DFT results

gas-phase reaction AlH2(EtCp) → AlH + cyclo[C(CH2CH3)CHCH2CHCH] by CCSD(T)//PBE0-D3(BJ) (remark: the same calculation in ωB97M-V missed its lab check) => enthalpy change for the reaction at 298 K 191.3 kJ/mol
the gas-phase ligand exchange WO2Cl2 + Zn(C2H5)2 → WO2(C2H5)Cl + Zn(C2H5)Cl by r2SCAN-D4//ωB97X-D3(BJ) (remark: not checked against measurements) => molar reaction enthalpy Δ_rH at T = 298 K -48.9 kJ/mol